DFT results

* zinc grain-boundary diffusion along the CSL Σ5 (310)[001] symmetric tilt boundary in face-centred cubic rhodium: PBEsol (remark: the same calculation in r2SCAN missed its lab check; may depend on the cell's width) activation energy including any defect formation (along [1-30]) 1.52 eV, activation energy in the easiest direction minus the bulk's -2.29 eV, activation energy in the easiest direction minus the bulk's, plus the segregation energy -2.49 eV
* Si diffusion in bulk Al: r²SCAN (remark: this method missed its lab check) activation energy including any defect formation 1.35 eV
* Ge diffusion in bulk Cu: RPBE (remark: the same calculation in r2SCAN missed its lab check) activation energy including any defect formation 1.52 eV
* F diffusion along the coincidence interface of Mo(110) with Si-terminated 3C-SiC(111), 6:5 coincidence cell, rotation angle 19.5°, SiC strained by 2.3% and 0.2%: RPBE (remark: the same calculation in r2SCAN missed its lab check; an idealized interface) activation energy including any defect formation (along [-111]) 1.33 eV, activation energy including any defect formation (along [1-12]) 1.61 eV, activation energy in the easiest direction minus the bulk's 0.62 eV, activation energy in the easiest direction minus the bulk's, plus the segregation energy -1.84 eV
* Ti diffusion along the coincidence interface of Mo(110) with Ti-terminated TiN(111), 14:13 coincidence cell, rotation angle 0.8°, TiN strained by 0.2% and -2.7%: PBEsol (remark: the same calculation in r2SCAN missed its lab check; an idealized interface) activation energy including any defect formation (along [-111]) 4.26 eV, activation energy including any defect formation (along [1-12]) 4.26 eV, activation energy in the easiest direction minus the bulk's -0.13 eV, activation energy in the easiest direction minus the bulk's, plus the segregation energy 0.01 eV
* C diffusion along the Σ9 (221)[1-10] symmetric tilt grain boundary in fcc Ag: r²SCAN (remark: this method missed its lab check) activation energy including any defect formation (along [1-10]) 0.24 eV, activation energy including any defect formation (along [11-4]) 0.79 eV, activation energy in the easiest direction minus the bulk's -0.61 eV, activation energy in the easiest direction minus the bulk's, plus the segregation energy -0.92 eV
* Si diffusion along the Σ19 (116)[1-10] symmetric tilt grain boundary in bcc W: PBEsol (remark: the same calculation in r2SCAN missed its lab check) activation energy including any defect formation (along [1-10]) 1.60 eV, activation energy including any defect formation (along [33-1]) 4.56 eV
* In diffusion along the Σ5 (210)[001] symmetric tilt grain boundary in fcc Ir: RPBE (remark: the same calculation in r2SCAN missed its lab check) activation energy including any defect formation (along [001]) 2.82 eV, activation energy including any defect formation (along [1-20]) 3.09 eV, activation energy in the easiest direction minus the bulk's -0.85 eV, activation energy in the easiest direction minus the bulk's, plus the segregation energy -1.99 eV
* Ru migration along the N-terminated Rh(111)/TiN(111) coincidence interface, 16:13 coincidence cell, rotation angle 13.9°, TiN strained by -0.4% and -0.4%: RPBE (remark: the same calculation in r2SCAN missed its lab check; an idealized interface) activation energy including any defect formation (along [-101]) 2.18 eV, activation energy including any defect formation (along [1-21]) 2.18 eV
* F diffusion along the Σ3 (110) twist grain boundary in bcc Mo: r²SCAN (remark: this method missed its lab check) activation energy including any defect formation (along [1-12]) 0.62 eV, activation energy including any defect formation (along [1-1-1]) 0.72 eV, activation energy in the easiest direction minus the bulk's 0.05 eV, activation energy in the easiest direction minus the bulk's, plus the segregation energy -0.78 eV
* Th diffusion along the coherent interface of Ir(111) with Ru(0001), surface cell ratio 1:1, misorientation 0°, Ru strain ε1 = 0.5%, ε2 = 0.5%: r²SCAN (remark: this method missed its lab check; an idealized interface) activation energy including any defect formation (along [-101]) 3.05 eV, activation energy including any defect formation (along [1-21]) 3.05 eV, activation energy in the easiest direction minus the bulk's 0.05 eV, activation energy in the easiest direction minus the bulk's, plus the segregation energy 0.06 eV
* diffusion of O along the boundary of a Σ7 (321)[-111] symmetric tilt bicrystal of fcc Au: PBEsol (remark: the same calculation in r2SCAN missed its lab check) activation energy including any defect formation (along [-111]) 0.22 eV, activation energy including any defect formation (along [1-45]) 0.53 eV, activation energy in the easiest direction minus the bulk's -0.41 eV, activation energy in the easiest direction minus the bulk's, plus the segregation energy -1.00 eV
* diffusion of H along the Mo(110)–TaN(0001) coincidence boundary, with Ta-terminated WC-type TaN, 15:14 coincidence cell, rotation angle 0.4°, TaN strained by 1.4% and -0.7%: RPBE (remark: the same calculation in r2SCAN missed its lab check; an idealized interface) activation energy including any defect formation (along [-111]) 0.67 eV, activation energy including any defect formation (along [1-12]) 0.67 eV, activation energy in the easiest direction minus the bulk's 0.51 eV, activation energy in the easiest direction minus the bulk's, plus the segregation energy -0.25 eV